First-principles data

r²SCAN + spin-orbit coupling gives rhombohedral SnGe₄Te₄Se in R3m (remark: The undoped crystal's own electrons and holes change the coefficient by 10 μV/K or more up to 10¹⁸ per cm³ at 600 K and up to 10¹⁹ at 900 K, and the second set's often at heavier doping and lower temperature too. Those values hang on the gap, and on giving electrons and holes the same relaxation time. r2SCAN usually makes a gap too narrow. HSE06 gives these bands a gap of 0.61 eV) a c-axis electrical conductivity per relaxation time σ/τ of the undoped material at 300 K of 0.00055 ×10¹⁸ per Ω m s, a c-axis electrical conductivity per relaxation time σ/τ of the undoped material at 600 K of 0.14 ×10¹⁸ per Ω m s and a c-axis electrical conductivity per relaxation time σ/τ of the undoped material at 900 K of 1.1 ×10¹⁸ per Ω m s.
r²SCAN + spin-orbit coupling predicts that orthorhombic Ca₃SrSi₂ in Pmc2₁ (remark: The undoped crystal's own electrons and holes change the coefficient by 10 μV/K or more up to 10¹⁸ per cm³ at 600 K and up to 10¹⁹ at 900 K, and the second set's often at heavier doping and lower temperature too. Those values, of which some even have their sign reversed, hang on the gap, and on giving electrons and holes the same relaxation time. r2SCAN usually makes a gap too narrow. HSE06 gives these bands a gap of 0.81 eV) has an undoped electrical conductivity over relaxation time along the a axis at 300 K of 1.3e-05 ×10¹⁸ per Ω m s and a ratio of b-axis electrical conductivity to relaxation time at 300 K without doping of 2.9e-06 ×10¹⁸ per Ω m s.
r²SCAN + spin-orbit coupling predicts that BaSrOTe in P4/nmm has an undoped electrical conductivity over relaxation time along the a axis at 900 K of 0.00012 ×10¹⁸ per Ω m s and a c-axis electrical conductivity per relaxation time σ/τ of the undoped material at 900 K of 7.1e-05 ×10¹⁸ per Ω m s.
HSE06 + spin-orbit coupling predicts that hexagonal Al₃LuC₃ in P6₃/mmc has an undoped electrical conductivity over relaxation time along the a axis at 300 K of 2.5e-06 ×10¹⁸ per Ω m s and a c-axis electrical conductivity per relaxation time σ/τ of the undoped material at 300 K of 4.3e-06 ×10¹⁸ per Ω m s.
r²SCAN + spin-orbit coupling predicts that orthorhombic HfCuTlSe₃ in Cmcm (remark: The undoped crystal's own electrons and holes change the coefficient by 10 μV/K or more up to 10¹⁸ per cm³ at 600 K and up to 10¹⁹ at 900 K, and the second set's often at heavier doping and lower temperature too. Those values hang on the gap, and on giving electrons and holes the same relaxation time. r2SCAN usually makes a gap too narrow. HSE06 gives these bands a gap of 1.19 eV) has a c-axis electrical conductivity per relaxation time σ/τ of the undoped material at 300 K of 3.4e-06 ×10¹⁸ per Ω m s.
r²SCAN + spin-orbit coupling predicts that monoclinic BiAgBaSe₃ in P2₁/m (remark: The undoped crystal's own electrons and holes change the coefficient by 10 μV/K or more up to 10¹⁸ per cm³ at 600 K and up to 10¹⁹ at 900 K, and the second set's often at heavier doping and lower temperature too. Those values, of which some even have their sign reversed, hang on the gap, and on giving electrons and holes the same relaxation time. r2SCAN usually makes a gap too narrow. HSE06 gives these bands a gap of 1.00 eV) has an electrical conductivity per relaxation time σ/τ of the undoped material at 300 K of 1.9e-05 ×10¹⁸ per Ω m s.
r²SCAN + spin-orbit coupling gives hexagonal K₃As in P6₃/mmc (remark: The undoped crystal's own electrons and holes change the coefficient by 10 μV/K or more up to 10¹⁹ per cm³ at 600 K and up to 10²⁰ at 900 K, and the second set's often at heavier doping and lower temperature too. Those values, of which some even have their sign reversed, hang on the gap, and on giving electrons and holes the same relaxation time. r2SCAN usually makes a gap too narrow. HSE06 gives these bands a gap of 0.71 eV; The holes are so heavy that they may hop rather than move in bands, which the calculation assumes) an undoped electrical conductivity over relaxation time along the a axis at 300 K of 0.00022 ×10¹⁸ per Ω m s and a c-axis electrical conductivity per relaxation time σ/τ of the undoped material at 300 K of 0.00030 ×10¹⁸ per Ω m s.
HSE06 + spin-orbit coupling gives HfZrS6 in Pm a relaxation-time-normalized electrical conductivity of the undoped crystal along its most conductive axis at 900 K of 0.00016 ×10¹⁸ per Ω m s, a σ/τ (no doping, second principal direction, T = 900 K) of 3.9e-05 ×10¹⁸ per Ω m s and an undoped σ/τ along the least conducting axis at 900 K of 5.7e-06 ×10¹⁸ per Ω m s.
r²SCAN + spin-orbit coupling predicts that tetragonal LaTeCl in P4/nmm (remark: The undoped crystal's own electrons and holes change the coefficient by 10 μV/K or more up to 10¹⁹ per cm³ at 900 K, and the second set's often at heavier doping and lower temperature too. Those values hang on the gap, and on giving electrons and holes the same relaxation time. r2SCAN usually makes a gap too narrow. HSE06 gives these bands a gap of 0.89 eV) has an electrical conductivity per relaxation time σ/τ of the undoped material at 300 K of 1.8e-06 ×10¹⁸ per Ω m s.
HSE06 + spin-orbit coupling predicts that tetragonal Hg₄MgS₅ in I4̄m2 has an electrical conductivity per relaxation time σ/τ of the undoped material at 600 K of 0.00054 ×10¹⁸ per Ω m s and an electrical conductivity per relaxation time σ/τ of the undoped material at 900 K of 0.020 ×10¹⁸ per Ω m s.
r²SCAN + spin-orbit coupling gives Ba2Zn2Sb2O in P63/mmc (remark: The undoped crystal's own electrons and holes change the coefficient by 10 μV/K or more up to 10¹⁹ per cm³ at 900 K, and the second set's often at heavier doping and lower temperature too. Those values hang on the gap, and on giving electrons and holes the same relaxation time. r2SCAN usually makes a gap too narrow. HSE06 gives these bands a gap of 0.85 eV) an electrical conductivity per relaxation time σ/τ of the undoped material at 300 K of 6.7e-06 ×10¹⁸ per Ω m s.
HSE06 + spin-orbit coupling predicts that hexagonal BeNaSb in P6₃/mmc has an electrical conductivity per relaxation time σ/τ of the undoped material at 600 K of 4.8e-05 ×10¹⁸ per Ω m s.
HSE06 + spin-orbit coupling gives As8Te9 in R-3m a c-axis electrical conductivity per relaxation time σ/τ of the undoped material at 300 K of 1.5 ×10¹⁸ per Ω m s and a c-axis electrical conductivity per relaxation time σ/τ of the undoped material at 600 K of 1.8 ×10¹⁸ per Ω m s.
HSE06 + spin-orbit coupling gives trigonal Mo₂WSe₄S₂ in P3m1 a c-axis electrical conductivity per relaxation time σ/τ of the undoped material at 600 K of 1e-05 ×10¹⁸ per Ω m s and a c-axis electrical conductivity per relaxation time σ/τ of the undoped material at 900 K of 0.00061 ×10¹⁸ per Ω m s.
HSE06 + spin-orbit coupling predicts that rhombohedral In₄CdP₄Se in R3m has an undoped electrical conductivity over relaxation time along the a axis at 600 K of 2.2e-05 ×10¹⁸ per Ω m s and a c-axis electrical conductivity per relaxation time σ/τ of the undoped material at 600 K of 1.9e-05 ×10¹⁸ per Ω m s.
r²SCAN + spin-orbit coupling predicts that tetragonal Zr₂La₂O₅Se₂ in I4/mmm has an electrical conductivity per relaxation time σ/τ of the undoped material at 900 K of 1.8e-05 ×10¹⁸ per Ω m s.
r²SCAN + spin-orbit coupling predicts that LaYCu2O2Te2 in P4mm has an undoped electrical conductivity over relaxation time along the a axis at 600 K of 1.9e-05 ×10¹⁸ per Ω m s and a c-axis electrical conductivity per relaxation time σ/τ of the undoped material at 600 K of 1.5e-05 ×10¹⁸ per Ω m s.
r²SCAN + spin-orbit coupling predicts that Ge7Si25 in P1 (remark: The undoped crystal's own electrons and holes change the coefficient by 10 μV/K or more up to 10¹⁸ per cm³ at 600 K and up to 10¹⁹ at 900 K, and the second set's often at heavier doping and lower temperature too. Those values hang on the gap, and on giving electrons and holes the same relaxation time. r2SCAN usually makes a gap too narrow. HSE06 gives these bands a gap of 1.03 eV) has a relaxation-time-normalized electrical conductivity of the undoped crystal along its most conductive axis at 300 K of 7.5e-06 ×10¹⁸ per Ω m s and a σ/τ (no doping, second principal direction, T = 300 K) of 6.2e-06 ×10¹⁸ per Ω m s.
HSE06 + spin-orbit coupling predicts that La6CrO12 in R-3 (remark: The holes are so heavy that they may hop rather than move in bands, which the calculation assumes) has an electrical conductivity per relaxation time σ/τ of the undoped material at 900 K of 3.2e-05 ×10¹⁸ per Ω m s.
r²SCAN + spin-orbit coupling predicts that vacancy-ordered layered perovskite Bi₂Cs₃Br₉ has an electrical conductivity per relaxation time σ/τ of the undoped material at 900 K of 4.4e-05 ×10¹⁸ per Ω m s.
HSE06 + spin-orbit coupling gives orthorhombic K₂P₃ in Fmmm an electrical conductivity per relaxation time σ/τ of the undoped material at 600 K of 1.8e-05 ×10¹⁸ per Ω m s and an electrical conductivity per relaxation time σ/τ of the undoped material at 900 K of 0.0021 ×10¹⁸ per Ω m s.
r²SCAN + spin-orbit coupling gives Sb4S3 in R-3m (remark: The undoped crystal's own electrons and holes change the coefficient by 10 μV/K or more up to 10²⁰ per cm³ at 300 K, up to 10²¹ at 600 K and up to 10²¹ at 900 K, and the second set's often at heavier doping and lower temperature too. Those values, of which some even have their sign reversed, hang on the overlap, and on giving electrons and holes the same relaxation time. r2SCAN can close a real gap. HSE06 gives these bands no gap) a c-axis electrical conductivity per relaxation time σ/τ of the undoped material at 300 K of 2.8 ×10¹⁸ per Ω m s, a c-axis electrical conductivity per relaxation time σ/τ of the undoped material at 600 K of 2.4 ×10¹⁸ per Ω m s and a c-axis electrical conductivity per relaxation time σ/τ of the undoped material at 900 K of 2.6 ×10¹⁸ per Ω m s.
HSE06 + spin-orbit coupling predicts that LaTeF in P63/mmc has an undoped electrical conductivity over relaxation time along the a axis at 600 K of 5.1e-06 ×10¹⁸ per Ω m s and a c-axis electrical conductivity per relaxation time σ/τ of the undoped material at 600 K of 4.7e-06 ×10¹⁸ per Ω m s.
HSE06 + spin-orbit coupling predicts that monoclinic NiP₂ has a relaxation-time-normalized electrical conductivity of the undoped crystal along its most conductive axis at 600 K of 0.00038 ×10¹⁸ per Ω m s, a relaxation-time-normalized electrical conductivity of the undoped crystal along its most conductive axis at 900 K of 0.027 ×10¹⁸ per Ω m s, a σ/τ (no doping, second principal direction, T = 600 K) of 0.00014 ×10¹⁸ per Ω m s, a σ/τ (no doping, second principal direction, T = 900 K) of 0.0088 ×10¹⁸ per Ω m s, an undoped σ/τ along the least conducting axis at 600 K of 0.00013 ×10¹⁸ per Ω m s and an undoped σ/τ along the least conducting axis at 900 K of 0.0088 ×10¹⁸ per Ω m s.